Simulation summary

Ca$_{2}$N$_{8}$Zr$_{5}$ (space group C2/m, No. 12) / DFT-r2SCAN / magnetic moment 0.00 μB/atom